Simulation summary

crystal & space group & method & remark & result \\
\hline
Al2Co3NiPtTi3 & Cm & PET-OMat-S (machine-learned potential) & - & Voigt–Reuss–Hill shear modulus 54.75 GPa; Hill-averaged Young's modulus 147.5 GPa; highest Γ-point phonon frequency of the simulation cell 324.5 cm⁻¹; ΔE_mix vs. C2/m Ti3Co3Pt2Al2 and C2/m Ti3Co3Ni2Al2 2.396 meV per atom; VRH Poisson's ratio 0.347; polycrystalline longitudinal elastic wave velocity vl 5.473 km s⁻¹ \\
MnCr2TeO8 & Cmmm & MACE-MPA-0 (machine-learned potential) & not the ground state & Voigt–Reuss–Hill shear modulus 87.71 GPa; Hill-averaged Young's modulus 227.8 GPa; VRH Poisson's ratio 0.299; polycrystalline longitudinal elastic wave velocity vl 7.550 km s⁻¹; aggregate shear-wave velocity VS 4.044 km s⁻¹; θD from elastic constants 610.3 K \\
Au2CuSn3 & C2/m & PET-OMAD-S (machine-learned potential) & - & Voigt–Reuss–Hill shear modulus 26.33 GPa; Hill-averaged Young's modulus 71.65 GPa; VRH Poisson's ratio 0.360; polycrystalline longitudinal elastic wave velocity vl 3.360 km s⁻¹; aggregate shear-wave velocity VS 1.569 km s⁻¹; θD from elastic constants 190.5 K \\
GeSiTi & Pm & r2SCAN meta-GGA & - & Voigt–Reuss–Hill shear modulus 97.38 GPa; Hill-averaged Young's modulus 231.9 GPa; ΔE_mix vs. Cmcm TiSi2 and Cmcm TiGe2 24.02 meV per atom; VRH Poisson's ratio 0.191; polycrystalline longitudinal elastic wave velocity vl 6.847 km s⁻¹; aggregate shear-wave velocity VS 4.232 km s⁻¹ \\